First-principles data

formula & case & method & remark & result \\
\hline
hydroxylated α-cristobalite SiO2(101) (single silanols, 4.9 OH/nm²) & band of the Si-O stretch of OH bonded to Si (mixed with the motion of the slab's own bonds; one mode per cell) at the reacting site before the step O-MoCl4* + H2S → O-MoCl3(SH)* + HCl (earlier: MoCl5 binds at O-H and loses Cl as HCl), cell covering 1.6 square nanometres & r²SCAN+rVV10 & - & d_avg of the bonds involved in the stretching mode 1.629 Å; Cartesian force constant of the bonded pair projected onto the bond axis 26.4 eV/Å²; contribution of the assigned motion to the band 67 % \\
bare Mo(110) & band of the symmetric C-H stretch of CH3 bonded to In (one mode per cell) at the reacting site after the step InMe3 → InMe2* + Me*, 1.1 nm² cell & r²SCAN+rVV10 & the product may have lower forms & d_avg of the bonds involved in the stretching mode 1.091 Å; Cartesian force constant of the bonded pair projected onto the bond axis 30.9 eV/Å² \\
bare amorphous-InGaZnO4 surface & band of the symmetric C-H stretch of CH3 bonded to Ga (one mode per cell) at the reacting site after the step AlMe2* → AlMe* + Me* (earlier: AlMe3 monomer dissociates at its bond to Me), cell covering 1.2 square nanometres & rev-vdW-DF2 & one small patch, and a learned potential made the glass; the product may have lower forms & d_avg of the bonds involved in the stretching mode 1.100 Å \\
(0001)-oriented β-Si3N4 with 6.0 NH2 and 6.0 NH surface species per nm² & band of the antisymmetric C-H stretch of CH2 bonded to C and Ru (2 modes per cell) at the reacting site after the step Ru(dmbd)(CO)3 → Ru(dmbd)(CO)2* + CO (dmbd = 2,3-dimethylbutadiene), cell covering 1.5 square nanometres & DFT (PBEsol) & the product may have lower forms & d_avg of the bonds involved in the stretching mode 1.097 Å \\
bare α-Al2O3(0001) & band of the antisymmetric N-C stretch of CH3 bonded to N (one mode per cell) at the reacting site after the step SiMe3(NMe2) → SiMe3* + NMe2*, 1.4 nm² cell & rev-vdW-DF2 & other bonds also changed, which the equation doesn't show; the product may have lower forms & d_avg of the bonds involved in the stretching mode 1.449 Å \\
otherwise H-covered Si(111) & band of the antisymmetric B-H stretch of BH3 bonded to Si (one mode per cell) at the reacting site after the step B2H6(g) → BH3* + BH3(g) (at two neighbouring top atoms (bare Si and bare Si)), 1.2 nm² cell & r²SCAN+rVV10 & the product may have lower forms & d_avg of the bonds involved in the stretching mode 1.209 Å; Cartesian force constant of the bonded pair projected onto the bond axis 19.3 eV/Å² \\